Simulation summary

[PBE0-D3(BJ)//ωB97X-D3(BJ)] gas-phase ion-pair formation e⁻ + Si(OMe)2(OEt) → Si(OMe)2⁺ + OEt⁻ + e⁻ (remark: not checked against measurements): 0 K thermochemical threshold energy = 9.71 eV
[rev-vdW-DF2//r²SCAN+rVV10] amorphous MoO3 with 4.1 OH per nm² (a model of molybdenum's native oxide), reaction O-H* + HfCl4 → O-HfCl3* + HCl at a full inhibitor layer of (dimethylamino)trimethylsilane (bound by SiMe3(NMe2) + H* → SiC3H9* + C2H7N; 2.7 per nm²), less one molecule per cell,, 1.46 nm² cell (remark: not checked against measurements; a surface atom is drawn up, over an unknown barrier; an unconfirmed saddle; one patch of a glass that a learned potential made): ΔETS (vs. separated reactants) = -0.38 eV, transition-state energy relative to the adsorbed state = 0.59 eV, ΔETS, inhibited minus uninhibited surface, each at its best site = 0.11 eV
[BEEF-vdW on rescaled rev-vdW-DF2 geometries] Ga substituting for one Rh atom at a depth of 0.2 Å in Al/Rh-terminated RhAl(110) (remark: the same calculation in rev-vdW-DF2 missed its lab check on pure metals): substitution energy E_sub with GaH3 gas minus 3/2 H2 as the Ga reservoir and solid Rh as the Rh reservoir = -0.29 eV, energy of the impurity at this site relative to the same kind of site 4.3 Å deep (negative means more stable here) = -1.99 eV
[ωB97M-V//PBE0-D3(BJ)] gas-phase reaction WMeF5 → WF5 + Me: bond dissociation enthalpy (BDE) at 298 K = 190.1 kJ/mol, ΔGr at 298 K and 1 bar = 141 kJ/mol, ΔGr at 500 K and 1 bar = 108 kJ/mol, ΔGr at 700 K and 1 bar = 75 kJ/mol
[r²SCAN+rVV10] charge-compensated Sc-doped tetragonal Hf0.5Zr0.5O2 (P42/nmc) with Sc on 6.25% of cation sites and vacancies on 1.56% of O sites, lattice-matched to the polar phase's (111) plane under 0% biaxial strain, own minimum-energy orientation, cation disorder from a single Hf15Zr15Sc2O63 SQS: average dynamical charge of Sc, Born (transverse) = 3.95 e, average dynamical charge of Hf, Born (transverse) = 5.28 e, average dynamical charge of Zr, Born (transverse) = 5.38 e, average dynamical charge of O, Born (transverse) = -2.66 e
[PW6B95-D3(BJ)//ωB97X-D3(BJ)] the gas-phase ligand exchange MoCl5 + Al(CH3)3 → Mo(CH3)Cl4 + Al(CH3)2Cl (remark: not checked against measurements): ΔH of reaction at 298 K = -89.8 kJ/mol
[PBEsol on HSE06 geometries] beta-gallium(III) oxide, Cu_Ga, charge 0, spin 1, on the Ga site with 6 O at a mean 2.00 Å, about Cs symmetry, nucleus: Ga with 4 O at 1.83 to 1.87 Å, 3.28 Å from the atom with the most spin (remark: the isotropic part lacks core polarization): isotropic hyperfine parameter a(⁶⁹Ga) = -5.40 MHz, axial hyperfine coupling constant b of ⁶⁹Ga (with A∥ = a + 2b) = 0.65 MHz
[DFT-r2SCAN] asymmetric 70.5° tilt grain boundary about [110], (0 0 1)/(-2 2 1) in bcc Mo (remark: not checked against measurements): GB energy = 1.42 J m⁻²
[CCSD(T)//ωB97X-D3(BJ)] gaseous SiH2(NMe3), name: dihydrido(trimethylamine)silicon (remark: not checked against measurements; the ion is at best metastable; a dipole-bound anion wouldn't show in this basis): adiabatic electron affinity for forming the anion as weakly bound fragments = -0.17 eV
[r²SCAN + T-matrix and Boltzmann transport] indium gallium zinc oxide (R3m), Fe_Zn, ordered structure, charge state +2, 4 unpaired electrons, phonon-carrier scattering neglected, defect concentration 1×10²⁰ cm⁻³, directionally averaged (remark: this method missed its lab check on dopants that give free carriers; leaves out scattering by the defect's spin or reorientation; the real, disordered material conducts heat much less well): κL (300 K, defect mass perturbation only) = 24.7 W/(m·K)
[DD-PBE0 on HSE06 geometries] zinc-blende Si0.5Ge0.5 (F-43m), H_i–P_Si complex, an ordered alloy, charge +1, spin 1/2, about C3v symmetry, nucleus: H with 1 P at 1.50 Å and 1 Ge at 1.85 Å, part of the defect, 1.85 Å from the atom with the most spin (remark: this charge is never the stable one; rough, as it's sensitive to the k-mesh): ¹H isotropic hyperfine coupling constant = -30.5 MHz, ¹H dipolar hyperfine coupling T (A∥ = a_iso + 2T) = 17.0 MHz
[DFT-r2SCAN] 2H-tungsten disulfide, H_i, 2H polytype, at the measured lattice, charge -1, Cs symmetry, atom: the defect's H, with 1 S as neighbours: highest single-atom vibrational wavenumber with all other atoms frozen = 1507 cm-1, single-atom vibrational frequency along the axis of intermediate stiffness with all other atoms frozen = 798 cm-1, Einstein-oscillator wavenumber ν̃_E for one atom vibrating along its axis of smallest force constant in an otherwise rigid lattice = 697 cm-1
[r²SCAN+rVV10] Cl-covered Si(001)-2×1, band of the antisymmetric Si-Cl stretch of Cl bonded to Si (2 modes per cell) at the reacting site after the step SiCl2(g) + Cl* → SiCl3* (at a surface Ge atom next to Ge), 2.4 nm² cell (remark: the product may have lower forms): d_avg of the bonds involved in the stretching mode = 2.030 Å, axial component of the bond's Cartesian interatomic force constant = 15.8 eV/Å²
[r²SCAN+rVV10] polar o-Hf0.5Zr0.5O2 with 6.25% of the cations replaced by Fe and 1.56% of the O sites left vacant as compensation, at zero stress, single quasirandom Hf15Zr15Fe2O63 supercell without domain walls, tensor axes: 1 long axis, 3 along P (P = 0 in fluorite) (remark: not checked against measurements): d33 piezoelectric coefficient = -2.6 pm/V, d31 piezoelectric coefficient = -5.0 pm/V, d32 piezoelectric coefficient = -2.8 pm/V, d15 piezoelectric coefficient = -4.3 pm/V, d24 piezoelectric coefficient = 7.8 pm/V, substrate-clamped piezoelectric response d33,f along c = -4.70 pm/V
[a collision-limit estimate on ωB97M(2)//PBE0-D3(BJ)] gas-phase reaction HfCl(NH2)3 → Hf(NH2)3 + Cl (remark: not checked against measurements): upper bound on log10(k∞/s⁻¹) at 200 °C = -41.7, upper bound on log10(k∞/s⁻¹) at 300 °C = -31.5, upper bound on log10(k∞/s⁻¹) at 400 °C = -24.4
[r²SCAN+rVV10] AlN(0001) with 0.75 ML OH and 0.25 ML H2O on the top-layer Al sites, etch step *Al + *OH + HF(g) + HF(g) → *Al-F + HF(g) + H2O(g) (HF turning OH into H2O, with a second HF as the proton's relay), periodic slab with a lateral area of 1.00 nm² (remark: other bonds change too; the polar slab has an unscreened field; the surface is metastable, as it has a lower form): outward surface dipole change per cell from before to after the step, with any gas-phase product removed = -0.07 e Å
[ωB97X-D3(BJ)] gaseous Hf(O)H2⁻, doublet, anion of: dihydridooxohafnium: harmonic frequency ω_1 (of 6 modes, lowest first) = 399 cm-1, harmonic frequency ω_2 (of 6 modes, lowest first) = 476 cm-1, harmonic frequency ω_3 (of 6 modes, lowest first) = 552 cm-1, harmonic frequency ω_4 (of 6 modes, lowest first) = 892 cm-1, harmonic frequency ω_5 (of 6 modes, lowest first) = 1331 cm-1, harmonic frequency ω_6 (of 6 modes, lowest first) = 1494 cm-1
[RPBE//rev-vdW-DF2] Ti5Si4 (P4_12_12): harmonic formation enthalpy at 298 K = -0.768 eV/atom
[rev-vdW-DF2] N-substituted TaSi2(10-12) (Si-terminated, one Si → N, site depth 4.2 Å), N shifts off the site during geometry optimization (remark: this method missed its lab check on pure metals): substitution energy E_sub with NH3 gas minus 3/2 H2 as the N reservoir and solid Si as the Si reservoir = 2.91 eV
[HSE06 (relaxed in HSE06)] one added water molecule (whole or as two hydroxyls) in amorphous In-Ga oxide (In:Ga = 1:1), at a site beside a void where it rests at charge 0 as two hydroxyls, with O bonded to In at 2.12 Å, In at 2.17 Å, and O bonded to Ga at 1.99 Å, Ga at 2.09 Å, In at 2.27 Å (remark: a learned potential made the glass; not checked against measurements, and a related check on crystals missed; one site in one model; includes a lasting rearrangement of the glass): energy of two hydroxyls relative to the intact molecule = -0.06 eV
[r²SCAN+rVV10] amorphous hydrogenated silicon-rich nitride (SiN:H) with 13 atomic percent hydrogen (simulation cell Si52N56H16), reaction Si-H + HF → Si-F + H2 of one molecule with one Si-H bond, at one 1.49 Å bond picked for a low product, with the attacked Si bonded to 1 H and 3 N, and the leaving H to 1 Si, in the product (remark: the glass is a bond-switching model): d(Si–F) between the attacked atom and the F from the molecule = 1.62 Å
[CCSD(T)//ωB97X-D3(BJ)] gaseous ZnH(NH2), name: amidohydridozinc (remark: not checked against measurements; more diffuse functions might bind the anion more; the ion is at best metastable): adiabatic EA = -0.38 eV, anion vertical detachment energy = 0.26 eV
[binary-encounter-Bethe (BEB) theory on Hartree-Fock orbitals with an ωB97M-V threshold] gaseous Al(O2CH), name: (formato)aluminium (remark: not checked against measurements): Maxwellian electron-impact ionization rate coefficient at Te = 2 eV = 4.5e-16 m³/s, Maxwellian electron-impact ionization rate coefficient at Te = 3 eV = 2.6e-15 m³/s, Maxwellian electron-impact ionization rate coefficient at Te = 5 eV = 1.3e-14 m³/s, Maxwellian electron-impact ionization rate coefficient at Te = 10 eV = 5.6e-14 m³/s
[transition-state theory on r²SCAN-D4//PBE0-D3(BJ)] gas-phase reaction YI3 + H2O → YI2(OH) + HI (remark: not checked against measurements; the saddle lies below the separated products; the reactants first form a complex; the barrier from the reactants' complex may be much higher): log10 of the pseudo-first-order rate coefficient (s⁻¹) at 200 °C under 100 Pa of the co-reactant = 4.6, log10 of the pseudo-first-order rate coefficient (s⁻¹) at 300 °C under 100 Pa of the co-reactant = 5.1, log10 of the pseudo-first-order rate coefficient (s⁻¹) at 400 °C under 100 Pa of the co-reactant = 5.5